Q: What does PBEsol ΔSCF on r²SCAN+rVV10 geometries give for a surface Ga atom (bonded to 2 F and 3 O; 1.6 Å below the surface's top heavy atom; one of 4 alike) of fluorinated β-Ga2O3(010), with 2.9 terminal F and 8.7 bridging F per nm² (remark: its lab check passed, but had no case like this; the surface is metastable, as it has a lower form; its calibration, in a metal, may not carry over)?
A: The Ga 2p3/2 binding energy (referenced to the vacuum level, calibrated to one measured line) is 1124.39 eV.

Task: estimate the r²SCAN ΔSCF on r²SCAN+rVV10 geometries result for a surface Ga atom (bonded to 4 O, and to N of the adsorbate; 0.8 Å below the adsorbate-free surface's top heavy atom) beside intact adsorbed Hf(NMe2)4 on non-crystalline InGaZnO₄ carrying 6.9 OH per nm² of surface (coverage 0.86 per nm²) (remark: its lab check passed, but had no case like this; one small patch, and a learned potential made the glass; the surface is metastable, as it has a lower form; its calibration, in a metal, may not carry over).
Answer: EB(Ga 2p3/2) (adsorbate-free surface E_vac = 0, calibrated to one experimental line) 1121.75 eV

Task: estimate the HSE06 ΔSCF on r²SCAN+rVV10 geometries result for a Ga atom (bonded to 3 C, and to O of the surface) of intact adsorbed GaEt3 on α-Al₂O₃ (0001) (hydroxylated, bridging OH: 15.3 nm⁻²) (coverage 0.73 per nm²) (remark: its lab check passed, but had no case like this; its calibration, in a metal, may not carry over).
Answer: EB(Ga 2p3/2) (adsorbate-free surface E_vac = 0, calibrated to one experimental line) 1120.68 eV

Task: estimate the PBEsol ΔSCF on r²SCAN+rVV10 geometries result for a surface Ga atom (bonded to 3 N, and to Cl of the adsorbate; level with the adsorbate-free surface's top heavy atom) beside reacted MoO2Cl2 (split into ClMoO2 (on Ga and N) and Cl (on Ga)) on clean GaN(10-10) (coverage 1.01 per nm²) (remark: its lab check passed, but had no case like this; its calibration, in a metal, may not carry over; other products may be lower).
Answer: EB(Ga 2p3/2) (adsorbate-free surface E_vac = 0, calibrated to one experimental line) 1122.35 eV